Formula	Case	Method	Remark	Result
B19 MoPt	-	r2SCAN + SOC	not checked against measurements	specific Sharvin conductance, (001) plane 0.430 ×10¹⁵ S/m²; specific Sharvin conductance, (100) plane 0.722 ×10¹⁵ S/m²; specific Sharvin conductance, (010) plane 0.813 ×10¹⁵ S/m²; specific Sharvin conductance, (110) plane 0.869 ×10¹⁵ S/m²; specific Sharvin conductance, (101) plane 0.643 ×10¹⁵ S/m²; specific Sharvin conductance, (011) plane 0.774 ×10¹⁵ S/m²
amorphous SiO2 with 4.1 OH per nm²	reaction O-H* + TaCl5 → O-TaCl4* + HCl at a full inhibitor layer of (dimethylamino)trimethylsilane (bound by SiMe3(NMe2) + H* → SiC3H9* + C2H7N; 2.8 per nm²), 1.45 nm² cell, gas at 10 Pa	transition-state theory on ωB97M-V//r2SCAN+rVV10	not checked against measurements; one patch of a glass that a learned potential made; the slab has a lower form; with estimated vibrations	log10 of the site-normalised net rate (s⁻¹) at 250 °C, parallel reactions not considered -11.5; log10 of the site-normalised net rate (s⁻¹) at 400 °C, parallel reactions not considered -8.7; log10 of the site-normalised net rate (s⁻¹) at 550 °C, parallel reactions not considered -6.8
initially bare Ir(111), after adsorbing 15.7 H per nm²	0.76 nm² cell	r2SCAN+rVV10	-	average Bader charge of added H at an fcc hollow site, bonded to 3 Ir -0.11 e; average H-Ir bond length for added H at an fcc hollow site bonded to 3 Ir 1.869 Å
La-substituted polar orthorhombic HfO₂ with La on 6.25% of cation sites and 1.56% of the O sites vacant to compensate it	biaxially strained (-3%) (001) film, one Hf₃₀La₂O₆₃ special quasi-random supercell, monodomain state, direction 1 the long axis and direction 3 the polar axis, with P measured from fluorite	DFT (LDA)	not checked against measurements; functionals disagree widely	clamped-film piezoelectric coefficient d33,f along the film normal -1.24 pm/V